compound & space group & theory & maximum altermagnetic spin splitting [eV] & average altermagnetic (AM) splitting of opposite-spin bands [eV] & energy of the lowest non-altermagnetic order relative to the lowest altermagnetic order [meV per magnetic atom] \\
\hline
monoclinic FeClF2 & Cc, monoclinic & r2SCAN+U & 0.19 & 0.029 & 42.7 \\